Task: estimate the HSE06 + Boltzmann transport with a constant mean free path result for TiCu2P (I41/amd) (r2SCAN structure) (remark: the same calculation in r2SCAN missed its lab check; the mean Hall coefficient's sign depends on the scattering that is assumed).
Answer: apparent carrier density 1/(e·abs(⟨R_H⟩)) at 295 K 5.01 ×10²² cm⁻³ and ratio of Hall mobility to mean free path (in nm) at 295 K 0.705 cm²/(V s)

Task: estimate the HSE06 + Boltzmann transport with a constant mean free path result for Mg4Rh7P6 (Im-3m) (r2SCAN structure) (remark: the same calculation in r2SCAN missed its lab check).
Answer: apparent carrier density 1/(e·abs(⟨R_H⟩)) at 295 K 0.543 ×10²² cm⁻³ and ratio of Hall mobility to mean free path (in nm) at 295 K 3.67 cm²/(V s)

Task: estimate the HSE06 + Boltzmann transport with a constant mean free path result for LuPtSn (P-62m) (structure optimized with r2SCAN) (remark: the same calculation in r2SCAN missed its lab check; so anisotropic that a polycrystal's value can lie far from the mean).
Answer: apparent carrier density 1/(e·abs(⟨R_H⟩)) at 295 K 0.504 ×10²² cm⁻³ and ratio of Hall mobility to mean free path (in nm) at 295 K 4.63 cm²/(V s)

Q: What does PBEsol + Boltzmann transport with a constant mean free path give for La3Al11 (Immm) (r2SCAN structure, axes a < b < c) (remark: the same calculation in r2SCAN missed its lab check; the mean Hall coefficient's sign depends on the scattering that is assumed)?
A: The apparent carrier density 1/(e·abs(⟨R_H⟩)) at 295 K is 2.67 ×10²² cm⁻³ and the ratio of Hall mobility to mean free path (in nm) at 295 K is 0.963 cm²/(V s).

Task: estimate the LAK + Boltzmann transport with a constant mean free path result for PdBi (P63/mmc) (structure optimized with r2SCAN) (remark: the same calculation in r2SCAN missed its lab check).
Answer: apparent carrier density 1/(e·abs(⟨R_H⟩)) at 295 K 4.54 ×10²² cm⁻³ and ratio of Hall mobility to mean free path (in nm) at 295 K 1.31 cm²/(V s)

Task: estimate the PBEsol + Boltzmann transport with a constant mean free path result for BaPtSb (P-6m2) (structure optimized with r2SCAN) (remark: the same calculation in r2SCAN missed its lab check; without dispersion, so weakly bound layers or chains may lie too far apart; so anisotropic that a polycrystal's value can lie far from the mean).
Answer: apparent carrier density 1/(e·abs(⟨R_H⟩)) at 295 K 0.955 ×10²² cm⁻³ and ratio of Hall mobility to mean free path (in nm) at 295 K 3.64 cm²/(V s)

Task: estimate the r2SCAN + Boltzmann transport with a constant mean free path result for pyrite-type RhTe2 (structure optimized with r2SCAN) (remark: this method missed its lab check).
Answer: apparent carrier density 1/(e·abs(⟨R_H⟩)) at 295 K 3.41 ×10²² cm⁻³ and ratio of Hall mobility to mean free path (in nm) at 295 K 1.23 cm²/(V s)

Q: What does LAK + Boltzmann transport with a constant mean free path give for CaNi2P2 (I4/mmm) (r2SCAN structure) (remark: the same calculation in r2SCAN missed its lab check)?
A: The apparent carrier density 1/(e·abs(⟨R_H⟩)) at 295 K is 23.9 ×10²² cm⁻³ and the ratio of Hall mobility to mean free path (in nm) at 295 K is 0.212 cm²/(V s).

Q: What does LAK + Boltzmann transport with a constant mean free path give for NiAs-type IrSb (structure optimized with r2SCAN) (remark: the same calculation in r2SCAN missed its lab check; the lattice has imaginary phonons at 295 K in one or more functionals)?
A: The apparent carrier density 1/(e·abs(⟨R_H⟩)) at 295 K is 31.7 ×10²² cm⁻³ and the ratio of Hall mobility to mean free path (in nm) at 295 K is 0.196 cm²/(V s).

Task: estimate the PBEsol + Boltzmann transport with a constant mean free path result for LaAl2Ge2 (P-3m1) (structure optimized with r2SCAN) (remark: the same calculation in r2SCAN missed its lab check; so anisotropic that a polycrystal's value can lie far from the mean).
Answer: apparent carrier density 1/(e·abs(⟨R_H⟩)) at 295 K 1.17 ×10²² cm⁻³ and ratio of Hall mobility to mean free path (in nm) at 295 K 2.97 cm²/(V s)

Q: What does LAK + Boltzmann transport with a constant mean free path give for LaNi2Si (R-3m) (structure optimized with r2SCAN) (remark: the same calculation in r2SCAN missed its lab check; so anisotropic that a polycrystal's value can lie far from the mean)?
A: The apparent carrier density 1/(e·abs(⟨R_H⟩)) at 295 K is 2.29 ×10²² cm⁻³ and the ratio of Hall mobility to mean free path (in nm) at 295 K is 2.31 cm²/(V s).

Q: What does r2SCAN + Boltzmann transport with a constant mean free path give for Nb7Ru6B8 (P6/m) (structure optimized with r2SCAN) (remark: this method missed its lab check; the bands' parts of the mean Hall coefficient nearly cancel, so unequal scattering could change even its sign; so anisotropic that a polycrystal's value can lie far from the mean)?
A: The apparent carrier density 1/(e·abs(⟨R_H⟩)) at 295 K is 5.07 ×10²² cm⁻³ and the ratio of Hall mobility to mean free path (in nm) at 295 K is 0.532 cm²/(V s).

Q: What does r2SCAN + Boltzmann transport with a constant mean free path give for VRh3 (Pm-3m) (structure optimized with r2SCAN) (remark: this method missed its lab check; the bands' parts of the mean Hall coefficient nearly cancel, so unequal scattering could change even its sign)?
A: The apparent carrier density 1/(e·abs(⟨R_H⟩)) at 295 K is 9.18 ×10²² cm⁻³ and the ratio of Hall mobility to mean free path (in nm) at 295 K is 0.733 cm²/(V s).

Q: What does r2SCAN + Boltzmann transport with a constant mean free path give for NbRhP (Pnma) (geometry optimized at the r²SCAN level, axis convention b < a < c) (remark: this method missed its lab check)?
A: The apparent carrier density 1/(e·abs(⟨R_H⟩)) at 295 K is 2.35 ×10²² cm⁻³ and the ratio of Hall mobility to mean free path (in nm) at 295 K is 1.63 cm²/(V s).

Q: What does LAK + Boltzmann transport with a constant mean free path give for spinel CuCo2S4 (structure optimized with r2SCAN) (remark: the same calculation in r2SCAN missed its lab check)?
A: The apparent carrier density 1/(e·abs(⟨R_H⟩)) at 295 K is 1.03 ×10²² cm⁻³ and the ratio of Hall mobility to mean free path (in nm) at 295 K is 2.98 cm²/(V s).

Task: estimate the r2SCAN + SOC + Boltzmann transport with a constant mean free path result for YRu4Sn6 (I-42m) (structure optimized with r2SCAN) (remark: the same calculation in r2SCAN missed its lab check).
Answer: apparent carrier density 1/(e·abs(⟨R_H⟩)) at 295 K 0.987 ×10²² cm⁻³ and ratio of Hall mobility to mean free path (in nm) at 295 K 1.58 cm²/(V s)

Task: estimate the PBEsol + Boltzmann transport with a constant mean free path result for V3CP (Cmcm) (at the r2SCAN equilibrium geometry, lattice constants ordered a < c < b) (remark: the same calculation in r2SCAN missed its lab check; so anisotropic that a polycrystal's value can lie far from the mean).
Answer: apparent carrier density 1/(e·abs(⟨R_H⟩)) at 295 K 3.65 ×10²² cm⁻³ and ratio of Hall mobility to mean free path (in nm) at 295 K 1.52 cm²/(V s)

Q: What does LAK + Boltzmann transport with a constant mean free path give for NaTl-type LiZn (Fd-3m) (structure optimized with r2SCAN) (remark: the same calculation in r2SCAN missed its lab check)?
A: The apparent carrier density 1/(e·abs(⟨R_H⟩)) at 295 K is 12.0 ×10²² cm⁻³ and the ratio of Hall mobility to mean free path (in nm) at 295 K is 0.621 cm²/(V s).

Task: estimate the r2SCAN + Boltzmann transport with a constant mean free path result for CeMg2Si2-type BaPd2As2 (structure optimized with r2SCAN) (remark: this method missed its lab check).
Answer: apparent carrier density 1/(e·abs(⟨R_H⟩)) at 295 K 4.42 ×10²² cm⁻³ and ratio of Hall mobility to mean free path (in nm) at 295 K 0.630 cm²/(V s)

Task: estimate the HSE06 + Boltzmann transport with a constant mean free path result for ScNi (Pm-3m) (r2SCAN structure) (remark: the same calculation in r2SCAN missed its lab check).
Answer: apparent carrier density 1/(e·abs(⟨R_H⟩)) at 295 K 15.5 ×10²² cm⁻³ and ratio of Hall mobility to mean free path (in nm) at 295 K 0.558 cm²/(V s)

Task: estimate the LAK + Boltzmann transport with a constant mean free path result for Hf2Ga3 (Fdd2) (r²SCAN meta-GGA geometry, axes labelled b, a, c from longest to shortest) (remark: the same calculation in r2SCAN missed its lab check).
Answer: apparent carrier density 1/(e·abs(⟨R_H⟩)) at 295 K 1.52 ×10²² cm⁻³ and ratio of Hall mobility to mean free path (in nm) at 295 K 2.22 cm²/(V s)

Q: What does PBEsol + Boltzmann transport with a constant mean free path give for HfGa (Pbcm) (DFT structure at the r2SCAN level, a axis longest and c shortest) (remark: the same calculation in r2SCAN missed its lab check; so anisotropic that a polycrystal's value can lie far from the mean)?
A: The apparent carrier density 1/(e·abs(⟨R_H⟩)) at 295 K is 1.15 ×10²² cm⁻³ and the ratio of Hall mobility to mean free path (in nm) at 295 K is 1.90 cm²/(V s).

Task: estimate the HSE06 + Boltzmann transport with a constant mean free path result for Ca3Rh8B6 (Fmmm) (r2SCAN-relaxed structure, a < b < c) (remark: the same calculation in r2SCAN missed its lab check).
Answer: apparent carrier density 1/(e·abs(⟨R_H⟩)) at 295 K 1.75 ×10²² cm⁻³ and ratio of Hall mobility to mean free path (in nm) at 295 K 1.42 cm²/(V s)

Task: estimate the r2SCAN + Boltzmann transport with a constant mean free path result for TaCoB2 (Pnma) (geometry optimized at the r²SCAN level, axis convention b < a < c) (remark: this method missed its lab check; the bands' parts of the mean Hall coefficient nearly cancel, so unequal scattering could change even its sign).
Answer: apparent carrier density 1/(e·abs(⟨R_H⟩)) at 295 K 1.21 ×10²² cm⁻³ and ratio of Hall mobility to mean free path (in nm) at 295 K 1.75 cm²/(V s)